Calculated properties

Calculations on the reaction OH* + MeSO3H → O3SMe* + H2O (MeSO3H = methanesulfonic acid) on methylated amorphous SiO<sub>2</sub> with 2.8 Si-CH<sub>3</sub>/nm² and 1.4 OH/nm² (model of SiOCH) (cell footprint 1.45 nm²) with optB88-vdW//r2SCAN+rVV10 (remark: r2SCAN+rVV10 missed its lab check on barriers; a higher saddle may lie on the way; a lower path may exist; one patch of a glass that a learned potential made; the saddle covers only part of the step; the slab may have a lower form) yield an E<sub>a</sub> from the adsorbed state of 0.99 eV and a saddle-point energy relative to the isolated reactants of -0.11 eV.
With LDA on r2SCAN+rVV10 geometries, we obtain for a free-standing (011) slab of monoclinic (P21/c) ZrO<sub>2</sub> with 5 cation layers (pristine surface) (remark: not checked against measurements) a specific surface energy (mean of both faces) of 1.88 J m⁻², a relative energy ΔE referenced to monoclinic P21/c bulk of 888.1 meV per cation and an absolute vacuum-level difference between the two surfaces of 0.36 eV.
Calculations on Zr at an interstitial site in diamond cubic elemental silicon (charge +2, spin 1, about C3v symmetry, nucleus: Si with 4 Si at 2.35 to 2.53 Å and 1 Zr at 2.79 Å, 2.79 Å from the atom with the most spin, mean of 3 alike) with DD-PBE0 on HSE06 geometries yield a spin density integrated over the atom's Voronoi cell of 0.076 electrons.
Calculations on an adlayer of AlF on W(110) (1.14 nm² cell) with rev-vdW-DF2 yield a surface work function at 10.5 adsorbates/nm² of 5.13 eV, an average QTAIM (Bader) charge per adsorbate at 10.5 nm⁻² of 0.55 e, a surface work function at 11.4 adsorbates/nm² of 5.17 eV, an average QTAIM (Bader) charge per adsorbate at 11.4 nm⁻² of 0.62 e, a surface work function at 12.3 adsorbates/nm² of 5.48 eV and an average QTAIM (Bader) charge per adsorbate at 12.3 nm⁻² of 0.63 e.
With harmonic transition-state theory on rev-vdW-DF2, we obtain for the step Ti(CH<sub>3</sub>)Br<sub>3</sub>* + H* → TiBr<sub>3</sub>* + CH<sub>4</sub>* on Al<sub>3</sub>Ti(110) with Al termination (remark: this method missed its lab check on barriers; the program warned about an electronic state) a log10(k<sub>rev</sub>/s⁻¹) at 300 °C, per site at unit coverages of 0.3.
Calculations on the reaction CHCHCHCH* + O* → CHCHCHC* + OH* on Mo(110) with r2SCAN+rVV10//rev-vdW-DF2 (remark: the same calculation in rev-vdW-DF2 missed its lab check) yield an activation barrier with respect to the separately adsorbed reactants of 1.32 eV.
With LAK on r2SCAN geometries, we obtain for an O atom (bonded to 2 In and 1 Ga at 1.86 to 2.11 Å) in a-InGaZnO<sub>4</sub> cooled at a rate of 270 × 10¹² K/s (pristine, quenched model 3) (remark: such values missed their lab check; a learned potential made the glass) a C_Q(¹⁷O) of 4.07 MHz.
With rev-vdW-DF2 on r2SCAN+rVV10 geometries, we obtain for one Sb atom on a substrate-free InSe single layer with an isolated Se vacancy in the uppermost Se plane (remark: not checked against measurements; may not be converged) an activation energy for passing through the sheet from above, starting from the landing site of 2.64 eV and an energy barrier for penetration through the sheet from below, measured from the landing site of 0.63 eV.
Calculations on the first intermediate in the aqueous cleavage of the Si-Si bond of Si(OH)F-Si on an edge of a ten-atom cage cut from silicon and capped with H, as on a (100) face (a cluster model of silicon) by HF2⁻ (3 further explicit waters, etchant at 1 mol/L, associative path; at this point: adduct) with ωB97M-V/SMD//B3LYP-D4 yield a Wiberg index of the scissile Si–Si bond to the leaving group of 0.90, an IAO partial charge of the central Si of 1.21 e and a leaving Si atom charge (IAO) of -0.02 e.
Calculations on H<sub>2</sub>O* + F* → HF* + OH* on Ir(211) with rev-vdW-DF2 (remark: not checked against measurements) yield a reaction energy with each species adsorbed separately of 0.12 eV.
With ωB97X-D3(BJ), we obtain for gaseous MgEt2⁻ (doublet, anion of: diethylmagnesium) a stockholder (Hirshfeld) charge on Mg of 0.01 e, a least positive Hirshfeld charge on one ethyl ligand of -0.51 e, a most positive Hirshfeld charge on one ethyl ligand of -0.49 e, a Hirshfeld spin density on Mg of 0.79, a lowest Hirshfeld spin population on one ethyl ligand of 0.09 and a highest Hirshfeld spin population on one ethyl ligand of 0.12.
Calculations on the reaction H* + H* → H2(g) (recombinative desorption) at the two atoms of one dimer (Ge-H and Ge-H) on Si<sub>0.75</sub>Ge<sub>0.25</sub>(001) 2×1, H-covered, strained to Si, −1.0% (cell cross-section 2.36 nm² parallel to the surface) with transition-state theory on rev-vdW-DF2//r2SCAN+rVV10 (remark: r2SCAN+rVV10 missed its lab check on barriers; one random arrangement of the alloy) yield a decadic logarithm of the kinetic constant for passing over the barrier, k in s⁻¹, at 400 °C of -0.9, a decadic logarithm of the kinetic constant for passing over the barrier, k in s⁻¹, at 600 °C of 2.5, a decadic logarithm of the kinetic constant for passing over the barrier, k in s⁻¹, at 800 °C of 4.6 and a decadic logarithm of the kinetic constant for passing over the barrier, k in s⁻¹, at 1000 °C of 6.0.